DFT results

Calculations on Mg2SnSiN4 (space group I-4) (-0.8% uniaxial strain along [001]) with DFT (PBE) yield a hole mass (harmonic mean over directions) of 1.076 m_e, an energy relative to the unstrained cell of 0.208 meV/atom and a uniaxial stress, positive in tension of -0.679 GPa.
Calculations on MgF2 (space group Pa-3) (at 10 gigapascals) with DFT (PBEsol) (remark: doubtful) yield a hole mass (harmonic mean over directions) of 2.746 m_e.
Calculations on a sheet of GeSb2SeTe3 (-1.2% biaxial strain in its plane) with RPBE yield a hole mass (harmonic mean over directions) of 0.256 m_e.
Calculations on LaHfNO2 (space group I212121) with DFT (PBEsol) yield a hole mass (harmonic mean over directions) of 1.089 m_e.